Simulation summary

[r2SCAN] Zr7N10 (space group C2/m): formation energy from the elements = -1.5 eV per atom
[r²SCAN+rVV10] Ba2AlHF6 (space group Pnma): formation energy from the elements = -3.5 eV per atom
[r2SCAN] ScHf3Co2 (space group Fd-3m): formation energy from the elements = -0.1 eV per atom
[r2SCAN] LuB2C2 (space group Pbam): formation energy from the elements = -0.5 eV per atom
[r²SCAN+rVV10] Ge34Sb5 (space group P-1): formation energy from the elements = 0.1 eV per atom
[r2SCAN] ZrIrPt2 (space group P4/mmm): formation energy from the elements = -1.0 eV per atom
[r2SCAN] LaPa3N4 (space group Cmmm): formation energy from the elements = -1.7 eV per atom
[r²SCAN+rVV10] Tl4SiCS6 (space group P-1): formation energy from the elements = -0.4 eV per atom